Computed values

DFT (r2SCAN) run on orthorhombic intermetallic CaAu5Ga2 [Immm] finished: electronic density of states at the Fermi level N(E_F) = 0.34 per eV per atom
DFT (r2SCAN) run on tetragonal intermetallic Rh5IrZn4 [P4/mmm] finished: electronic density of states at the Fermi level N(E_F) = 0.54 per eV per atom
DFT (r2SCAN) run on Y4Mg3Ru2 [P2/m] finished: electronic density of states at the Fermi level N(E_F) = 0.68 per eV per atom
DFT (r2SCAN) run on NbNi6Cu [P-6m2] finished: electronic density of states at the Fermi level N(E_F) = 0.64 per eV per atom